| Formula | Symmetry | System | Theory | E_f [eV] |
|---|---|---|---|---|
| cubic Zn4SeTe3 | P-43m, #215 | neutral Te on the Se site, pure-element reservoirs, 32-atom supercell | PET-MAD-S 1.6 (machine-learned potential) | 0.5 |